First-principles data

rhombohedral La3Ni8Sn (R3m)
functional: r2SCAN
elastic stiffness constant C11: 154 GPa
elastic stiffness constant C12: 96.3 GPa
elastic stiffness constant C13: 86.7 GPa
elastic stiffness constant C33: 179 GPa
elastic stiffness constant C44: 24.6 GPa
elastic stiffness constant C14: -2.8 GPa

trigonal NaCaCeCl6 (P-31c)
functional: r2SCAN+U shifted to the HSE06 gap
ordinary-ray index of refraction at a wavelength of 589 nm: 1.62
real part of the refractive index for E ∥ c at 589 nm: 1.59